[r2SCAN meta-GGA] InGaZnO4 (amorphous, low density, 4.75 g/cm³), O atom (bonded to 1 In, 1 Ga and 1 Zn at 1.85 to 2.11 Å), quenched structure 2, no defects (remark: such values missed their lab check; a learned potential made the glass): nuclear quadrupole coupling constant C_Q of ¹⁷O = 5.20 MHz, EFG tensor asymmetry = 0.22